Calculated properties

CuLi in Pm-3m
functional: MS2
volume: 12 A^3/atom

In3Al2N5 in I-4m2
functional: DFT (r2SCAN)
volume: 13 A^3/atom